Calculated properties

compound	case	method	remark	quadrupole coupling C_Q of ⁷¹Ga [MHz]
melt-quenched amorphous InGaZnO₄ (quench rate 3 K/ps)	Ga atom (bonded to 4 O; 2.37 Å from the defect) at interstitial H (charge +1; as a hydroxyl; nearest metals Ga at 2.3 Å, Ga at 2.4 Å, In at 2.6 Å, Ga at 3.0 Å and Ga at 3.0 Å)	HSE06 on r2SCAN geometries	such values missed their lab check; a learned potential made the glass	-30.2